ωB97M-V//r2SCAN+rVV10 gives the reaction Mg* + 2 Cl* + 2 N2H4(g) → Mg vacancy + MgCl2(N2H4)2(g) at a top Mg atom (originally bonded to 5 Cl) on MgCl$_2$ surface with (10$\bar{1}$4) orientation (cell area 1.56 nm²) (remark: not checked against measurements) an energy of the overall reaction per atom removed of 0.72 eV.

r2SCAN gives an O atom (bonded to 2 Ga and 1 Zn; 3.17 Å from the defect) (the higher in coupling of 2 such) at an O vacancy (charge +2; the missing O was bonded to 1 In and 2 Ga; nearest metals In at 2.3 Å, Ga at 2.5 Å, Zn at 2.9 Å, Ga at 3.1 Å and Ga at 3.5 Å) in a-InGaZnO$_4$ at a low density of 5.53 g/cm³ (remark: such values missed their lab check; a learned potential made the glass) a ¹⁷O quadrupolar coupling constant C_Q of 5.61 MHz and a η (EFG) of 0.60.

r2SCAN gives the Mo interstitial (Mo$_{\mathrm{i}}$) in 4H-SiC (most stable configuration of each charge state) (remark: not checked against measurements) a (+/0) donor level above the valence band of 1.46 eV, a pressure dependence of the (+1/0) level above E$_V$, d(E$_T$ − E$_V$)/dP of -3 meV/GPa and a ∂(E$_{CBM}$ − ε(+1/0))/∂P of 5 meV/GPa.

PBE0-D3(BJ) on r2SCAN+rVV10 geometries gives one HCl molecule in non-crystalline sp² BN (min.-energy site, 1 cell, d(center–nearest atom) = 3.07 Å in pristine glass, min. contact d(H···N) = 1.77 Å) (remark: not checked against measurements; the glass is a bond-switching model; for the intact gas, which may also react with the glass) an E$_{sol}$ (vs. free gas, < 0 if bound) of -0.52 eV.

rev-vdW-DF2 gives the reaction CH3CH2I* → CH2CH2I* + H* on Ni(111) (remark: not checked against measurements) a reaction energy at infinite separation of the adsorbed species of 0.75 eV.

r2SCAN-D4//rev-vdW-DF2 gives solid Y(C11H20NO2)3 (C11H20NO2 has SMILES COCCN=C(C)C=C([O-])C(C)(C)C) (hypothetical molecular crystal, P$\bar{1}$, primitive cell containing 2 f.u., structure prototype: the Er analog) (remark: the same calculation in rev-vdW-DF2 missed its lab check on differences between like compounds) a static sublimation energy without vibrational contributions of 160.0 kJ/mol, a Δ$_{sub}$H at 298 K (approximated by static Δ$_{sub}$E − 2RT) of 155.0 kJ/mol and a change in D4 dispersion energy on sublimation (static, gas minus crystal) of 119.6 kJ/mol.

harmonic transition-state theory on RPBE//rev-vdW-DF2 predicts that CCHCHCHCC(ads) → CHCHCHC(ads) + C2(ads) on Si-terminated t-WSi$_2$(112) has a log₁₀ of the forward rate constant k$_f$ (s⁻¹) at 200 °C of -4.5, a log₁₀ of the forward rate constant k$_f$ (s⁻¹) at 300 °C of -1.4, a log₁₀ of the forward rate constant k$_f$ (s⁻¹) at 400 °C of 0.8 and a log10 of the reverse rate coefficient in s⁻¹ per surface site at 300 °C, for unit coverages of the reacting species of 5.2.

ωB97X-D3(BJ) gives the gas-phase abstraction AlH(CH3)2 + OH → AlH(CH2)(CH3) + H2O an entropy of activation at 298 K with respect to the free reactants (doublet channel, 1 bar standard state) of -152.0 J/(mol K) and a zero-point energy of the doublet transition state relative to the separated reactants of 1.5 kJ/mol.

HSE06 on r2SCAN+rVV10 geometries predicts that substitutional strontium at the Hf site in the 180° polarization domain wall lying on (010) in Pca2_1 HfO$_2$ (Pbca-type wall (tetragonal X$_2$⁻ mode changes sign, polar layers in register), net charge -2, defect at fractional position (0, 0, 0) of the nonpolar parent, wall area 53 Å² per defect, wall migration by the shift-across path (O crosses the cation plane)) (remark: not checked against measurements) has an intrinsic domain-wall motion barrier (no defect) for the same wall area of 0.930 eV.

r2SCAN gives hcp Ru(10$\bar{1}$0) with a thin SiC capping layer generated by melt-quench (43 at./nm² overlayer, 2-sample average, termination with as-cut d$_{12}$ = 0.78 Å, surface cell A = 92 Å²) (remark: a learned potential made the layer) a mean Ru-C bond length between added atoms and substrate of 2.12 angstrom and a mean Ru-Si bond length between added atoms and substrate of 2.48 angstrom.

r2SCAN+rVV10 predicts that the reaction O-Ru(EtCp)* + N2H4 → O-Ru(NHNH2)* + EtCpH (co-reactant's ligand exchange; following O-H* + Ru(EtCp)(dmpd) → O-Ru(EtCp)* + Hdmpd; the grafted Ru is bonded to one O and one OH of the surface; dmpd = 2,4-dimethylpentadienyl) on α-cristobalite SiO2(101) with 4.9 single silanols per nm² (1.63 nm² cell) (remark: not checked against measurements; the reference surface relaxed to a lower form) has an adsorption energy prior to reaction, negative for binding of -1.50 eV, an energy change on going from the separated reactants to the separated products of 2.26 eV, a reaction energy from separated reactants to separated products, best site found of 1.94 eV, an energy of the adsorbed products relative to the separated reactants, before desorption of -0.35 eV and a desorption energy of the volatile product of 2.61 eV.

r2SCAN ΔSCF on r2SCAN+rVV10 geometries predicts that an I atom (in HfI3; bonded to Hf) of reacted HfI4 (split into HfI3 (on Ir and O) and I (on Ir)) on (2×2) phase of fcc-site O on Ir(111) at 1/4 ML coverage (adsorbate coverage of 0.98 per nm²) (remark: its lab check passed, but had no case like this; other products may be lower; a charge-transfer final state, so the main line may lie higher) has an I 3d5/2 BE (vs. E$_F$, one-point calibration to experiment) of 618.73 eV.

RPBE//rev-vdW-DF2 gives Mo(OH)F$_4$* dissociation to MoOF$_4$* + H* at the (110) surface of molybdenum an activation energy from the adsorbed reactant of 0.78 eV.

RPBE//rev-vdW-DF2 gives the reaction CH3CC* → CH2CC* + H* on Ni/Si-terminated NiSi(111) an activation energy from the adsorbed reactant of 0.86 eV.

r2SCAN+rVV10 predicts that pyridine adsorbed on a free sheet of graphene (molecularly adsorbed at 0.77 per nm²) has a ΔE$_{ads}$ (negative means binding) of -0.44 eV.

LAK on r2SCAN geometries predicts that an O atom (bonded to 3 In at 2.02 to 2.09 Å) in amorphous indium gallium zinc oxide with an atomic ratio of In:Ga:Zn = 3:1:1 (defect-free quenched configuration #4) (remark: such values missed their lab check; a learned potential made the glass) has a ¹⁷O quadrupolar coupling constant C_Q of 3.70 MHz.

r2SCAN-D4//ωB97X-D3(BJ) gives the gas-phase ion-pair formation e⁻ + LaCl3(SMe2) → LaCl3⁻ + Me2S⁺ + e⁻ (remark: not checked against measurements) a thermochemical reaction threshold ΔE(0 K) of 7.95 eV.

r2SCAN + Landauer transport predicts that the symmetric tilt grain boundary in hcp Zr with tilt axis [1$\bar{1}$00] and grain boundary plane (11$\bar{2}$7) (remark: this method missed its lab check; may depend on the cell's size) has a specific resistance of 3.27 fΩ m², a ⟨R⟩, average electron reflection probability of 65.7 % and a Landauer conductance per unit cross-sectional area of 0.2008 ×10¹⁵ S/m².

r2SCAN gives Se on N's site in β-Si3N4 in P63/m (on the N site with 3 Si neighbours at a mean 1.73 Å, net spin 1 μB at charge 0 and 0 μB at charge -1) (remark: one charge is never the lowest (negative U); such energies were too low in their lab check) a vertical emission energy for radiative capture of an electron by the defect in charge state 0 of 0.66 eV, a vertical photoionisation energy for electron release from charge state -1 of 3.19 eV, a vertical emission energy for radiative hole capture at charge state -1 of 1.80 eV and a vertical optical ionization energy, hole to the valence band, initial charge state 0 of 4.33 eV.

PBE0-D3(BJ)/SMD//B3LYP-D4 with 12 explicit outer waters predicts that the aqueous-phase ligand substitution step [TiO(H$_2$O)$_5$]²⁺ + C$_3$H$_4$O$_4$ ⇄ [TiO(C$_3$H$_4$O$_4$)(H$_2$O)$_4$]²⁺ + H$_2$O (ligand, in any protonation state: malonate) (remark: not checked against measurements, and ωB97M-V/SMD's mean absolute error on binding constants is 1.8 log units) has a logarithmic equilibrium constant log K at 25 °C of 0.2.

r2SCAN+rVV10 gives the reaction thiophene → C4H4S* (with its ring open) on bare TiN(100) (1.16 nm² cell) a d$_{TS}$(C–S) of the bond cleaved in the reaction of 2.47 angstrom and a lower bound on the magnitude of the imaginary vibrational frequency at the transition state of 344 1/cm.

r2SCAN predicts that non-defect O atom near the interface of a-InGa$_3$Zn$_2$O$_8$ with an a-HfO$_2$ overlayer (3.4 Å into the amorphous HfO2 from interface 1, total charge +1, reaction: O-H → H on another O, sought towards the channel's middle) (remark: one path at one site in one model; an end point may not be fully relaxed; may include a change elsewhere in the stack; not checked against measurements) has a forward energy barrier of 0.61 eV.

r2SCAN+rVV10 predicts that the etch step CH3F(g) → CH3 (on 1 N) + F (on 1 Al) (CH3F breaking its C-F bond) on bare AlN(10-10) (0.93 nm² cell) (remark: charges from the smooth valence density) has a Bader charge of the reacting Al atom at the transition state of 2.44 e, a Bader charge of the reacting N atom at the transition state of -2.15 e, a Bader charge of the reacting C atom at the transition state of 0.07 e and a Bader charge of the reacting F atom at the transition state of -0.77 e.

r2SCAN+rVV10 predicts that the reaction GeH4(g) → GeH3* + H* (dissociative adsorption) at the two atoms of one dimer (bare Ge and bare Ge) on clean 2-layer Ge/Si(001)-2×1 (surface supercell of 2.36 nm²) has a R(Ge-Ge) in the transition-state geometry, new bond of 2.86 angstrom, a TS distance between the H and Ge atoms that become bonded of 1.66 angstrom, a d(Ge–H) at the TS (bond cleaved) of 1.88 angstrom and a lower bound on the imaginary vibrational wavenumber of the transition state of 333 1/cm.